amorphous In74Sn26 oxide / r2SCAN+rVV10 (remark: a learned potential made the glass; this method failed its lab check; its conductivities tend to be low) / Allen-Feldman thermal conductivity at 300 K: 0.775 W/m·K / thermal diffusivity at 300 K: 0.314 mm²/s
amorphous Si61K30Mg9 oxide / r2SCAN+rVV10 (remark: a learned potential made the glass; the cells have voids; this method failed its lab check; its conductivities tend to be low) / Allen-Feldman thermal conductivity at 300 K: 0.638 W/m·K / thermal diffusivity at 300 K: 0.373 mm²/s
a-As48Sb14Se38 / r2SCAN+rVV10 (remark: a learned potential made the glass; this method failed its lab check; its conductivities tend to be low) / Allen-Feldman thermal conductivity at 300 K: 0.145 W/m·K / thermal diffusivity at 300 K: 0.105 mm²/s
amorphous Si68Ca25Zr7 oxynitride with 5% N / r2SCAN+rVV10 (remark: a learned potential made the glass; this method failed its lab check; its conductivities tend to be low) / Allen-Feldman thermal conductivity at 300 K: 0.795 W/m·K / thermal diffusivity at 300 K: 0.416 mm²/s
a-Ge35Sb21Se44 / r2SCAN+rVV10 (remark: a learned potential made the glass; this method failed its lab check; its conductivities tend to be low) / Allen-Feldman thermal conductivity at 300 K: 0.177 W/m·K / thermal diffusivity at 300 K: 0.127 mm²/s
a-ZrO2-Ta2O5-Nb2O5-GeO2 (19.3 mol% Ta2O5, 18.6 mol% Nb2O5 and 13.8 mol% GeO2, balance ZrO2) / r2SCAN+rVV10 (remark: a learned potential made the glass; this method failed its lab check; its conductivities tend to be low) / Allen-Feldman thermal conductivity at 300 K: 0.812 W/m·K / thermal diffusivity at 300 K: 0.354 mm²/s
amorphous Si58Ca37Al5 oxynitride with 44% N / r2SCAN+rVV10 (remark: a learned potential made the glass; this method failed its lab check; its conductivities tend to be low) / Allen-Feldman thermal conductivity at 300 K: 0.914 W/m·K / thermal diffusivity at 300 K: 0.448 mm²/s
amorphous Si38Hf36La26 oxide / r2SCAN+rVV10 (remark: a learned potential made the glass; this method failed its lab check; its conductivities tend to be low) / Allen-Feldman thermal conductivity at 300 K: 0.612 W/m·K / thermal diffusivity at 300 K: 0.288 mm²/s